Simulation summary

formula, case, functional, remark, result
(110)-oriented silicon with hydrogen surface termination outside the reaction site, "band of the bend of SiH bonded to three Si (8 modes per cell) at the reacting site after the step GaCl3(g) → GaCl2* + Cl* (at two bonded surface atoms (bare Si and bare Si)), supercell cross-section 1.3 nm²", r2SCAN+rVV10, not checked against measurements; the product may have lower forms, IR intensity per cell from the dynamic dipole normal to the surface 3.8 km/mol
hydroxylated (101) face of α-cristobalite SiO₂ with 4.9 OH nm⁻² present as single silanols, "band of the Si-O stretch of O bonded to Si and Y (the higher in wavenumber of 2 such; one mode per cell) at the reacting site before the step Y-O-H* + HfCl4 → Y-O-HfCl3* + HCl (earlier: YCp3 binds at O-H and loses Cp as CpH, then H2O replaces the grafted group's Cp with OH, releasing CpH (twice)), supercell cross-section 1.6 nm²", GGA-PBEsol, "not checked against measurements; one OH had gained or lost an atom beforehand, which the equation doesn't show; rough, from few k-points", IR band intensity per simulation cell (sum over both field directions parallel to the surface) 170 km/mol
β-Si3N4(0001) with 6.0 NH2 and 6.0 NH per nm², "band of the antisymmetric C-H stretch of CH3 bonded to N (the lower in wavenumber of 2 such; 2 modes per cell) at the reacting site before the step N-Hf(NH2)(NEtMe)2* + NH3 → N-Hf(NH2)2(NEtMe)* + HNEtMe (earlier: Hf(NEtMe)4 binds at N-H and loses NEtMe as HNEtMe, then NH3 replaces the grafted group's NEtMe with NH2, releasing HNEtMe), 1.5 nm² cell", rev-vdW-DF2, not checked against measurements, IR intensity per cell from the dynamic dipole normal to the surface 52 km/mol
hydroxylated α-Al₂O₃(0001) slab bearing 15.3 bridging OH per square nanometer of surface, "band of the symmetric Mo-Cl stretch of Cl bonded to Mo (mixed with the motion of the slab's own bonds; skeletal bend at Mo bonded to three Cl and two O; one mode per cell) at the reacting site after the step O-MoCl4* + H2O → O-MoCl3(OH)* + HCl (earlier: MoCl5 binds at O-H and loses Cl as HCl), supercell cross-section 1.4 nm²", rev-vdW-DF2, "not checked against measurements; the product may have lower forms; less sure, as it couples to atoms that were held", IR intensity per cell from the dynamic dipole normal to the surface 10 km/mol
bare rutile SnO2(110), "band of the Mo-O stretch of O bonded to Mo and Sn (one mode per cell) at the reacting site after the step MoO2Cl2 → MoO2Cl* + Cl*, 1.3 nm² cell", rev-vdW-DF2, not checked against measurements; the product may have lower forms, IR intensity per cell from the dynamic dipole normal to the surface 17 km/mol
clean Ru(0001), "band of the Ru-F stretch of F bonded to Ru and W (2 modes per cell) at the reacting site after the step WF4* → WF3* + F* (earlier: WF6 dissociates at its bond to F, then the fragment gives F to the face), supercell cross-section 1.0 nm²", r2SCAN+rVV10, not checked against measurements; the product may have lower forms, IR intensity per cell from the dynamic dipole normal to the surface 7.9 km/mol
clean Mo(110), "band of the C-H stretch of CH3 bonded to Ga and Mo (the higher in wavenumber of 2 such; one mode per cell) at the reacting site after the step GaMe3 → GaMe2* + Me*, supercell cross-section 1.1 nm²", rev-vdW-DF2, not checked against measurements; the product may have lower forms, IR intensity per cell from the dynamic dipole normal to the surface 3.8 km/mol
hydroxylated (1̄11)-oriented monoclinic HfO₂ surface with 2.3 × 10¹⁴ terminal and 2.3 × 10¹⁴ bridging OH per cm², "band of the O-H stretch of OH bonded to Hf and Mo (one mode per cell) at the reacting site after the step O-MoF5* + H2O → O-MoF4(OH)* + HF (earlier: MoF6 binds at O-H and loses F as HF), supercell cross-section 1.3 nm²", r2SCAN+rVV10, "not checked against measurements; other bonds also changed, which the equation doesn't show; the product may have lower forms", IR intensity per cell from the dynamic dipole normal to the surface 27 km/mol
amorphous InGaZnO₄ slab bearing 6.9 OH per square nanometer of surface, "band of the rock of CH3 bonded to Si (the higher in wavenumber of 2 such; 2 modes per cell) at the reacting site after the step O-H* + O-SiMe2(NMe2)* → (O)2SiMe2* + HNMe2 (earlier: SiMe2(NMe2)2 binds at O-H and loses NMe2 as HNMe2), supercell cross-section 1.2 nm²", r2SCAN+rVV10, "not checked against measurements; one small patch, and a learned potential made the glass; the product may have lower forms", IR intensity per cell from the dynamic dipole normal to the surface 2.1 km/mol
adsorbate-free monoclinic ZrO₂(1̄11), "band of the Hf-Cl stretch of Cl bonded to Hf (one mode per cell) at the reacting site after the step HfCl3* → HfCl2* + Cl* (earlier: HfCl4 dissociates at its bond to Cl), supercell cross-section 1.3 nm²", GGA-PBEsol, "not checked against measurements; the product may have lower forms; less sure, as it couples to atoms that were held; rough, from few k-points", IR band intensity per simulation cell (sum over both field directions parallel to the surface) 110 km/mol
clean Cu(110), "band of the Mo-O stretch of O bonded to Cu and Mo (one mode per cell) at the reacting site after the step MoO2Cl2 → MoO2Cl* + Cl*, supercell cross-section 1.1 nm²", rev-vdW-DF2, not checked against measurements; the product may have lower forms, IR intensity per cell from the dynamic dipole normal to the surface 10 km/mol
H-terminated Si₀.₅Ge₀.₅(100)-(2×1) (one H per dimer atom), "band of the symmetric C-H stretch of CH3 bonded to C (3 modes per cell) at the reacting site after the step Si-H* + Hf(NEtMe)4 → Si-Hf(NEtMe)3* + HNEtMe, supercell cross-section 1.2 nm²", GGA-PBEsol, "not checked against measurements; one random arrangement of the alloy; the product may have lower forms; rough, from few k-points", IR band intensity per simulation cell (sum over both field directions parallel to the surface) 97 km/mol
clean W(110), "band of the N-H stretch of NH bonded to C and two W (one mode per cell) at the reacting site after the step aniline → NHPh* + H* (aniline dissociates at a bond to H), supercell cross-section 1.1 nm²", r2SCAN+rVV10, not checked against measurements; the product may have lower forms, IR intensity per cell from the dynamic dipole normal to the surface 3.4 km/mol
"hydroxylated hexagonal La2O3(0001), with 10.0 OH per nm²", "band of the O-H stretch of weakly hydrogen-bonded OH bonded to Hf and two La (one mode per cell) at the reacting site after the step O-H* + HfCl4 → O-HfCl3* + HCl, 1.2 nm² cell", rev-vdW-DF2, not checked against measurements; one of several forms of this termination; the product may have lower forms, IR intensity per cell from the dynamic dipole normal to the surface 6.7 km/mol